DFT results

vdW-DF3-opt2 gives the (10-10) surface of Zr2Pd4ZnAl (space group P-3m1) (11.1 Å film) a density of states within about 0.2 eV of the Fermi energy of 0.584 states/eV per atom. BLYP gives RhCu5 (space group P4/mmm) a density of states within about 0.2 eV of the Fermi energy of 0.641 states/eV per atom. GGA-PBEsol predicts that the (110) surface of YScCu (space group I4mm) (11.7 Å film) has a density of states within about 0.2 eV of the Fermi energy of 1.433 states/eV per atom. HSE gives the (100) surface of Zr2Sn (space group P4/nmm) (8.1 Å film) a density of states within about 0.2 eV of the Fermi energy of 0.962 states/eV per atom.